DFT results

We ran SOGGA on orthorhombic AlAg5 (Cmmm) and found that its calculated band gap is 0.00 eV.
When tetragonal Al4Ni5Zr (110) (P4/mmm) (8.2 Å thick layer) is calculated with r2SCAN, the electronic DOS in a window of about ±0.2 eV centered on the Fermi energy is 0.617 states/eV per atom.